Computed values

Q: What does r²SCAN give for the neutral point defect V_O (site 4 of 9) in US2O9 in P-1, #2 (24-atom simulation cell)?
A: The computed maximum bandgap in the neighbourhood of the Fermi energy is 2.506 eV and the computed energy gap between occupied and unoccupied states is 2.506 eV.

Task: estimate the MVS result for RhMo3 in Pm-3n, #223.
Answer: near-Fermi-level density of states (DOS, window half-width ≈ 0.4 eV) 1.161 states/eV per atom

Q: What does HSE give for the point defect Ag_In in GaIn3Rh3 in R-3m, #166 (8.33% Ag substitution)?
A: The near-Fermi-level density of states (DOS, window half-width ≈ 0.4 eV) is 0.331 states/eV per atom.

Task: estimate the HSE result for the (100) surface of Na2TlPO4 in I-42m (8.4 Å film).
Answer: E_surf 0.53 J/m^2